Simulation summary

Calculations on Al-site Au (Au_{Al}) in α-Al2O3 in R-3c with r²SCAN (remark: this charge state isn't settled) yield a nearest-neighbor Au-O distance (charge state -4) of 2.31 Å and a displacement of Au from the lattice site in charge state -4 of 1.12 Å. Calculations on interstitial Au in ZrO2 in P42/nmc with HSE06 (remark: this charge state isn't settled) yield a nearest-neighbor Au-O distance (charge state +4) of 1.96 Å, a nearest-neighbor Au-O distance (charge state +3) of 1.96 Å, a nearest-neighbor Au-O distance (charge state +1) of 2.28 Å and a nearest-neighbor Au-O distance (charge state -3) of 2.31 Å. With DD-RSH-CAM, we obtain for Y-site Au (Au_{Y}) in C-type Y2O3 (Wyckoff position 24d, coordinated by 6 O at an average distance of 2.28 Å) (remark: this charge state isn't settled) a nearest-neighbor Au-O distance (charge state +3) of 1.98 Å, a displacement of Au from the lattice site in charge state +3 of 0.84 Å, a nearest-neighbor Au-O distance (charge state +1) of 1.99 Å, a displacement of Au from the lattice site in charge state +1 of 0.21 Å, a nearest-neighbor Au-O distance (charge state 0) of 1.99 Å and a displacement of Au from the lattice site in charge state 0 of 0.23 Å. With r²SCAN, we obtain for Hf-site Au (Au_{Hf}) in monoclinic HfO2 in P21/c a nearest-neighbor Au-O distance (charge state -3) of 1.99 Å and a displacement of Au from the lattice site in charge state -3 of 1.24 Å. With HSE06, we obtain for Ti-site Au (Au_{Ti}) in anatase TiO2 (remark: this charge state isn't settled) a nearest-neighbor Au-O distance (charge state -3) of 1.96 Å and a displacement of Au from the lattice site in charge state -3 of 1.16 Å. Calculations on an Au interstitial (Au_{i}) in MgO in Fm-3m with HSE06 yield a nearest-neighbor Au-O distance (charge state +3) of 1.90 Å, a nearest-neighbor Au-O distance (charge state +2) of 1.91 Å, a nearest-neighbor Au-O distance (charge state +1) of 1.94 Å, a nearest-neighbor Au-O distance (charge state 0) of 2.22 Å and a nearest-neighbor Au-O distance (charge state -1) of 2.07 Å.